Computed values

When the Ti_Si substitution at the CSL Σ5 (210)[001] symmetric tilt boundary in CaF2-structured NiSi2 (solute at its minimum-energy site, area per solute 1.30 nm²) is calculated with r2SCAN, the distance between the titanium solute and its closest silicon neighbor is 2.47 Å, the distance between the titanium solute and its closest nickel neighbor is 2.81 Å, the Q_Bader(Ti solute) is 1.30 e and the Voronoi atomic volume of segregated Ti is 13.9 Å^3.